Compound; System; Theory; Remark; Integrated IR absorption intensity per cell, polarised along the surface normal [km/mol]
bare buckled-dimer Si(100)-p(2×2) surface; band of the Si-Cl stretch of Cl bonded to Si (one mode per cell) at the reacting site after the step HfCl4 → HfCl3* + Cl*, slab model with a cell area of 1.2 nm²; PBEsol; "not checked against measurements; the product may have lower forms"; 16
hydroxylated monoclinic HfO2(-111), with 2.3 terminal OH and 2.3 bridging OH per nm²; "band of the bend of OH bonded to two Hf (the lower in wavenumber of 2 such; one mode per cell) at the reacting site before the step O-H* + InMe3 → O-InMe2* + CH4, 1.3 nm² cell"; PBEsol; not checked against measurements; 25
α-cristobalite SiO2(101) with 4.9 single silanols per nm²; band of the bend of OH bonded to Si (one mode per cell) at the reacting site after the step Hf-O-H* + Zr(NMe2)4 → Hf-O-Zr(NMe2)3* + HNMe2 (earlier: HfCl4 binds at O-H and loses Cl as HCl, then H2O replaces the grafted group's Cl with OH, releasing HCl (three times)), 1.6 nm² cell; r2SCAN+rVV10; "not checked against measurements; the product may have lower forms"; 8.2
Ge(100)-(2×1), with one OH and one H on each dimer, and every OH on the same side of the row; band of the antisymmetric C-H stretch of CH3 bonded to Si (6 modes per cell) at the reacting site after the step O-H* + SiMe3(NMe2) → O-SiMe3* + HNMe2, 1.3 nm² cell; PBEsol; "not checked against measurements; the product may have lower forms"; 8.8